DFT results

Crystal	Space group	Method	G [GPa]	Modulus of elasticity in tension [GPa]
VTaSi	Pnma	r²SCAN	130	326
LaCsS2	R-3m	r²SCAN+rVV10	23	58